First-principles data

r²SCAN+rVV10 predicts that lone Sc atom on a substrate-free pristine 1T-ZrS2 single layer (at the saddle point for penetration through the sheet) has a distance from the sheet's mid-plane of 0.67 Å, a Q_B(Sc) of 1.64 e, a shortest Sc–S interatomic distance of 2.46 Å, a shortest Sc–Zr interatomic distance of 2.76 Å and a sheet deformation energy of 4.84 eV.
ωB97M-V//ωB97X-D3(BJ) gives gaseous AgS (name: silver monosulfide) (remark: not checked against measurements) a vertical IP of 8.39 eV, an adiabatic ionization potential of 8.34 eV, a vertical electron affinity of 1.79 eV, an EA_ad of 1.79 eV and a vertical photodetachment energy of the anion of 1.81 eV.
hybrid DFT (HSE06) predicts that a fluorine interstitial (F_{i}) in monoclinic HfO2 (μ_tot(q = 0) = 1 μB, μ_tot(q = -1) = 0 μB, q = -1 in a metastable atomic configuration) (remark: the host also self-traps holes; such barriers missed their lab check, and real ones can be far lower) has a ΔE_b for h⁺ capture (Marcus), initial charge state -1 of 0.00 eV.
DD-r²SCAN predicts that copper at the aluminum position (Cu_{Al}) in rhombohedral AlLaO3 (R-3c) (lowest-energy configuration for each charge state) (remark: rough, as the host's stress is far from linear; not checked against measurements) has a defect relaxation volume in charge state -2 at E_F = E_VBM of 14.5 Å^3, a trace of the relaxation volume tensor for q = -2, E_F at the CBM of 17.1 Å^3, a ∂E^f/∂ε_biax, (001) plane, tensile ε > 0, q = -2, E_F = VBM of -318 meV/% and a dE_f/dε (uniaxial stress ∥ [100], tensile ε > 0, q = -2, E_F = E_VBM) of -75 meV/%.
r²SCAN+rVV10 predicts that N2O on O-precovered Mo(110) (half monolayer, threefold hollows, 2×1 periodicity) (coverage 0.89 per nm², reacted: split into N2 (on Mo) and O (on Mo), 1 N-O bond opened) (remark: not checked against measurements; other products may be lower) has a reactive adsorption energy from the gas (negative if exothermic) of -4.60 eV.
DFT (r2SCAN) gives a Zn atom (bonded to 4 O; 2.38 Å from the defect) at interstitial H (charge +1; as a hydroxyl; nearest metals Zn at 2.4 Å, Zn at 2.5 Å, Zn at 2.6 Å, In at 2.7 Å and Zn at 2.8 Å) in amorphous oxide of In and Zn in the atomic ratio 1:3 (remark: not checked against measurements; a learned potential made the glass; includes a lasting rearrangement of the glass; without the cell's charged background, about 0.2 eV higher per unit of positive charge; with the core hole its sign may differ) an initial-state ΔBE(Zn 1s) vs. the Zn mean in the defect-free film of 0.37 eV and an initial-state zinc 1s core-electron binding energy minus that of the same atom without the defect of 0.17 eV.
RPBE//rev-vdW-DF2 gives CH3O* → CH3* + O* on Co(0001) a reaction barrier measured from the adsorbed reactant of 1.46 eV.
r²SCAN+rVV10 gives a C atom (in CH3; bonded to 3 H, and to Al and 2 Ru of the surface) of reacted GaMe3 (split into CH3Ga (on Ru), CH3 (on Ru) and CH3 (on Al and Ru)) on clean (110) surface of RuAl (surface coverage 1.00 nm⁻²) (remark: other products may be lower) a minimum C–H bond length of 1.10 Å, a largest bond length d(C–H) of 1.13 Å, a r(C_ads–Al_surf) of 2.25 Å, a shortest C(adsorbate)–Ru(surface) bond length of 2.27 Å, a d_max(C–Ru) to the surface of 2.29 Å and a height z (z = 0 at the top heavy atom of the adsorbate-free surface) of 1.7 Å.
r²SCAN+rVV10 gives a Cl atom (bonded to W; one of 4 alike) of intact adsorbed WOCl4 on Al2O3 (amorphous, 7.2 surface OH per nm²) (surface coverage 0.90 nm⁻²) (remark: one small patch, and a learned potential made the glass; the surface is metastable, as it has a lower form; a bond of the surface opens) a Cl–W bond length of 2.33 Å and a height z (z = 0 at the top heavy atom of the adsorbate-free surface) of 0.6 Å.
r²SCAN on HSE06 geometries predicts that the tungsten-vacancy pair (W_{In}–V_{Zn}) in ZnGaInO4 (P2/m) (Ga and Zn ordered in rows, charge +2, spin 1/2, on the In site with 6 O at a mean 2.19 Å, about C1 symmetry, nucleus: O with 1 Ga at 1.87 Å and 1 Zn at 2.00 Å, with the most spin) (remark: not fully relaxed) has a C_Q(¹⁷O) of -12.7 MHz and a Voronoi spin population of the atom of 0.792 electrons.
r²SCAN+rVV10 gives CH4 adsorbed on fluorinated wurtzite ZnO(10-10), with 11.9 F per nm² (coverage 0.75 per nm², intact) (remark: the surface is metastable, as it has a lower form) a Q_Bader(adsorbate), net of 0.02 e and an adsorbate-induced shift of the vacuum level of -0.09 eV.
ωB97M-V//ωB97X-D3(BJ) gives the gas-phase dissociative ionization e⁻ + Rh(NMe2) → Rh + NMe2⁺ + 2 e⁻ (remark: not checked against measurements; a ground state's spin is unsure; an atom's spin-orbit lowering may be too small; the ion is taken intact, though it has a lower isomer) a 0 K thermochemical threshold energy of 11.13 eV.
r²SCAN+rVV10 predicts that antipolar orthorhombic (Pbca) Hf0.5Zr0.5O2 with Yb on 6.25% of the cation sites and compensating vacancies on 1.56% of the O sites (stress-free, one quasi-random Hf15Zr15Yb2O63 cell) has an effective coordination number of oxygen of 3.4 and an average bond distance of O to its bonded neighbors of 2.141 Å.
scalar-relativistic ωB97M-V gives an isolated pair of neutral Ne and W atoms (lowest electronic state found, head-on collision, by centre-of-mass energy) (remark: not checked against measurements) an apsis of the collision at 1000 eV of 0.512 Å and an apsis of the collision at 3000 eV of 0.3506 Å.
r²SCAN on r²SCAN+rVV10 geometries predicts that the 180° domain wall on the (10-10) plane in wurtzite Al0.667Mg0.167Zr0.167N (zigzag inversion domain boundary (IDB*), single random configuration of 216 sites) (remark: not checked against measurements) has a domain wall energy per unit area of 164 mJ/m² and a mean barrier for sideways motion of the flat domain wall by one step of 307 mJ/m².
transition-state theory on rev-vdW-DF2//r²SCAN+rVV10 gives the reaction HfCp(NMe2)3 → C11H22HfN3* + H* (by C-H scission; HfCp(NMe2)3 = (cyclopentadienyl)tris(dimethylamido)hafnium) at a full inhibitor layer of butanethiol (bound by BuSH → C4H9S* + ½ H2; 5.7 per nm²), less one molecule per cell, on bare Ru(0001) (1.57 nm² cell, gas at 10 Pa) (remark: not checked against measurements; a higher saddle may lie on the way; a product has no bond to the surface, and might desorb; an unconfirmed saddle; with estimated vibrations) a log10(k_−1/s⁻¹) for the reverse step at 250 °C of -1.3.